Simulation summary

We ran r2SCAN+rVV10 on polar orthorhombic (Pca21) Hf0.5Zr0.5O2 with Ca on 3.12% of the cation sites, compensating vacancies on 1.56% of the O sites and uncompensated vacancies on 3.12% of the O sites (stress-free, one quasi-random Zr16Hf15CaO61 cell) and found that its density is 7.988 g/cm³ and its effective polar phonon frequency is 303 cm-1.